We ran r²SCAN+rVV10 on F-43m BeSe(110) on F-43m BN(110) and found that its work of separation is 1.08 J/m², its shortest distance across is 1.73 Å and its interface dipole is -0.0611 eV.
We ran r²SCAN+rVV10 on body-centered cubic Mo(110) on an orthorhombic NiSi(011) substrate, coincidence cell 2 and found that its work of separation is 3.95 J/m², its shortest distance across is 2.34 Å and its contact potential is -0.105 eV.
We ran r²SCAN+rVV10 with HSE06 band edges on Fm-3m CaS(100) on F-43m AlAs(100) and found that its valence offset (film less substrate) is -1.68 eV and its conduction offset (film less substrate) is -0.262 eV.
When rhombohedral Ta3C2 (space group R-3m) is calculated with DFT (r2SCAN), the density is 14.77 g/cm³, the energy above competing phases is 1 meV/atom, the cohesive energy is 8.53 eV/atom and the states at Fermi level is 0.25 per eV per atom.
We ran r²SCAN+rVV10 on cubic KCl(100) on a cubic TbNiSb(110) substrate, coincidence cell 3 and found that its work of separation is 0.538 J/m², its shortest distance across is 2.83 Å and its interface dipole is -1.44 eV.
We ran r²SCAN+rVV10 with HSE06 band edges on cubic MgAl2O4(111) on top of rhombohedral LiCoO2(0001), coincidence cell 3 and found that its valence offset (film less substrate) is -0.0243 eV and its conduction offset (film less substrate) is 2.99 eV.
When rock-salt ThC (1 0 0) is calculated with r²SCAN+rVV10, the work function is 2.9 eV.
When tetragonal Mg4Zn4TeSe5S2 (space group I-42m) is calculated with DFT (r2SCAN), the bulk modulus is 57 GPa.